Computed values

When Na2HgI4 (I-42m) is calculated with DFT (r2SCAN), the electronic dielectric constant is 3.56.